Simulation summary

Crystal, System, Functional, Remark, Result
amorphous In19.6Ga9Sn7.1Zn3.5O60.7, -, r2SCAN+rVV10, a learned potential made the glass; this method failed its lab check; its conductivities tend to be low, Allen-Feldman thermal conductivity (100 K) 0.453 W/(m K); Allen-Feldman thermal conductivity (150 K) 0.593 W/(m K); Allen-Feldman thermal conductivity (200 K) 0.689 W/(m K); Allen-Feldman thermal conductivity (250 K) 0.756 W/(m K); Allen-Feldman thermal conductivity (400 K) 0.857 W/(m K); Allen-Feldman thermal conductivity (500 K) 0.888 W/(m K)
amorphous Nb2O5, F interstitial, HSE06, this method failed its lab check; a learned potential made the glass, standard deviation over sites of the transition level above valence band (0/-1) 0.20 eV
amorphous InGaZnO4, "substitutional Ag on the In site, mean across sites", HSE06, this method failed its lab check; a learned potential made the glass, effective correlation energy U (charge -1) 0.50 eV
amorphous Ge2As3Se5, "holes trapped by the film itself, mean over sites", HSE06, this method missed its lab check; a learned potential made the glass, effective correlation energy U (charge +1) -0.24 eV